{"formula": "SnO", "sg": "Pmn21", "xc": "rVV10", "remark": "without LO-TO splitting", "ω_max(Γ) [1/cm]": 460}